Calculated properties

HISS predicts that W on Ga's site with added H near the interface of amorphous Al2O3 on amorphous InGaZnO4 (2.6 Å into the amorphous InGaZnO4 from interface 2) (remark: one site in one model; includes a wider rearrangement of the stack; an unsure charge correction; its depth differs with its charge; not checked against measurements) has a binding energy (positive if bound) relative to a free H atom (Fermi level at the VBM of amorphous InGaZnO4) of 6.55 eV, a binding energy (positive if bound) relative to a free H atom (Fermi level at mid-gap of amorphous InGaZnO4) of 4.78 eV and a binding energy (positive if bound) relative to a free H atom (Fermi level at the CBM of amorphous InGaZnO4) of 3.00 eV.
HISS gives Ge on Si's site with added H near the interface of nitrided SiO2 on the polar faces of 4H-SiC (3.2 Å into the 4H-SiC from interface 1 (4H-SiC Si face (0001), SiO2 nitrided)) (remark: one site in one model; not checked against measurements) a binding energy (positive if bound) relative to a free H atom (charge 0 before and after) of -0.17 eV, a binding energy (positive if bound) relative to a free H atom (Fermi level at the VBM of 4H-SiC) of 2.42 eV, a binding energy (positive if bound) relative to a free H atom (Fermi level at mid-gap of 4H-SiC) of 0.58 eV and a binding energy (positive if bound) relative to a free H atom (Fermi level at the CBM of 4H-SiC) of 1.24 eV.